First-principles data

initially bare Si0.5Ge0.5(100), with buckled dimers (p(2×2)), after adsorbing 4.9 F per nm², 1.23 nm² cell; r²SCAN+rVV10 (remark: a rebuilt layer, which a real surface needn't reach; from a provisional projection; one random arrangement of the alloy); ICOHP before modification, averaged over the intact back bonds to the Ge and Si neighbors of surface Si that goes on to bind 1 added F: -5.58 eV; avg. ICOHP of intact Si–Ge/Si–Si back bonds, after modification, surface Si with 1 added F: -5.32 eV